formula & space group & case & theory & volume per atom [Å3/atom] \\
\hline
FeMn4 & I4/m & under an applied pressure of 12 GPa & DFT-HSE06 & 14 \\
TiTaNbAl5 & P4/mmm & - & r2SCAN-L & 16 \\
Au3Ag2In & P-6m2 & - & DFT-HSE06 & 19 \\
CoI3 & R-3 & - & r2SCAN+rVV10 & 31 \\